Simulation summary

## H2 adsorbed on Ru(0001) precovered with 5.9 CO per nm², 1.02 nm² cell
rev-vdW-DF2 results
shortest bond from adsorbate H to surface Ru: 1.75 Å
H-H bond length within the adsorbate: 0.91 Å

## a bilayer of WSiGeN4 (N-Si-N-W-N-Ge-N from the bottom) on MoSi2N4 with its upper layer shifted 1/6 of the cell's long diagonal from AbBcBbA AbBcBbA stacking, sites lettered from the bottom, anions in capitals, strained to a common lattice, AbBcBbA BcCaCcB is at 1/3
r2SCAN+rVV10 results
remark: not checked against measurements
energy relative to AbBcBbA BcCaCcB stacking: 40.13 meV per unit cell
interlayer spacing between the facing atomic planes: 3.260 Å
electrostatic potential step (vacuum above minus below): -529.0 mV

## carbon (Fd-3m), Be–vacancy pair, charge -3, spin 1/2, about Cs symmetry, nucleus: C with 4 C at 1.52 to 1.56 Å, 1.52 Å from the atom with the most spin, mean of 2 alike
PBEsol on HSE06 geometries results
remark: not a gapped ground state in this method
isotropic ¹³C hyperfine coupling a: -8.56 MHz
axial ¹³C hyperfine coupling b (A∥ = a + 2b): 0.65 MHz
net spin on the atom (in its Voronoi cell): 0.000 electrons

## molybdenum disilicide, step running along the [1-10] direction on the (110) facet, C11b-type, bulk-terminated one-layer-high step, vicinal (3 3 -2), terrace width 11.7 Å, third most stable edge termination in PBEsol at mid-range chemical potentials, lowest-CN atom Mo (CN = 5), Si-deficient by 1 atom per step period
LDA on rescaled PBEsol geometries results
remark: the same calculation in r2SCAN+rVV10 missed its lab check
step formation energy per period (chemical potentials midway between the pure elements' limits): 1573 meV
step formation energy per length (chemical potentials midway between the pure elements' limits): 349.7 meV/Å
step formation energy per period (Mo-rich, at pure Mo's chemical potential): 1137 meV
step formation energy per period (Si-rich, at pure Si's chemical potential): 2009 meV

## La,Mo-codoped polar orthorhombic Hf0.5Zr0.5O2 (Pca2₁) with 12.5% La and 6.25% Mo on the cation sites, fully relaxed Hf13Zr13La4Mo2O64 supercell, one special quasi-random structure
PBEsol results
remark: not checked against measurements
lattice constant a: 5.324 Å
lattice constant b: 5.117 Å
lattice constant c: 5.135 Å

## pre-reaction complex of the gas-phase protolysis WBr5 + H2O2 → W(OOH)Br4 + HBr, spin multiplicity 2
r2SCAN-D4//ωB97X-D3(BJ) results
remark: not checked against measurements; strong spin-orbit coupling is left out
enthalpy at 298 K relative to the separated reactants: -58.7 kJ/mol

## ZrO2 in the amorphous state, reaction Zr-O + HBr → Zr-Br + H-O of one molecule with one Zr-O bond, in the product state for one representative 2.18 Å Zr–O bond, attacked Zr initially coordinated by 7 O, leaving O by 3 Zr at 102° and 103° to that bond
r2SCAN+rVV10 results
remark: a learned potential made the glass; other bonds change too; the attacked bond doesn't fully break
Bader charge of the attacked Zr: 2.64 e
Bader charge of the leaving O: -1.34 e
Bader charge of the molecule's Br: -0.67 e
Bader charge of the transferred H: 0.64 e

## polar Pca2₁ phase of Hf0.5Zr0.5O2 with 3.12 cat.% Zn and compensating vacancies on 1.56% of O sites, Zr16Hf15ZnO63 SQS supercell, one configuration, matched to the polar phase's (001) plane at +2% biaxial strain, own lowest-energy orientation
r2SCAN+rVV10 results
remark: not checked against measurements
calculated band gap (counting any defect levels): 4.0 eV

## RhCp adsorbed on Si-terminated MnP-type RhSi(011) (axes b < a < c) precovered with 15.2 Si per nm², lateral cell area: 1.58 nm²
r2SCAN+rVV10//rev-vdW-DF2 results
remark: the same calculation in rev-vdW-DF2 missed its lab check on clean surfaces
formation energy (against Rh(s), CH4(g) and H2(g)): 4.87 eV
change in adsorption energy from the clean surface (positive if weaker): -0.09 eV

## AlMe2(OiPr) adsorbed on bare GaAs(110), undissociated, 0.74 molecules/nm²
rev-vdW-DF2//r2SCAN+rVV10 results
remark: the same calculation in r2SCAN+rVV10 missed its lab check; counts from the monomer, though the vapour can be largely dimers
adsorption energy (negative if bound): -1.45 eV

## Au(001)/P4mm-PbTiO3(001)/Au(001) junction in short circuit, 17 cation monolayers, TiO2 terminal planes, fcc Au electrodes at the film's in-plane lattice, atomically sharp monodomain model, planes counted starting at the interface from which P points away
r2SCAN+rVV10 results
remark: not checked against measurements; the electrode is strained by up to 5.7%
out-of-plane polar cation-anion offset in cation plane 1: 0.29 Å
out-of-plane polar cation-anion offset in cation plane 2: 0.30 Å
out-of-plane polar cation-anion offset in cation plane 3: 0.29 Å
out-of-plane polar cation-anion offset in cation plane 4: 0.35 Å
out-of-plane polar cation-anion offset in cation plane 5: 0.28 Å
out-of-plane polar cation-anion offset in cation plane 6: 0.35 Å

## TiN(111), with a full layer of NH in the places of the next N, surface N atom (bonded to 3 Ti, and to Ti of the adsorbate; 0.2 Å above the adsorbate-free surface's top heavy atom) beside the adsorbed product of the step N-Ti(C5H5)(NMe2)2* + NH3 → N-Ti(C5H5)(NH2)(NMe2)* + HNMe2 (earlier: TiCp(NMe2)3 binds at N-H and loses NMe2 as HNMe2), coverage 1.08 per nm²
RPBE ΔSCF on r2SCAN+rVV10 geometries results
remark: its lab check passed, but had no case like this; an idealized termination; the product may have lower forms
core-level N 1s binding energy (from the Fermi level, calibrated to one measured line): 396.16 eV
core-level N 1s binding-energy shift (relative to the substrate's own line): -1.06 eV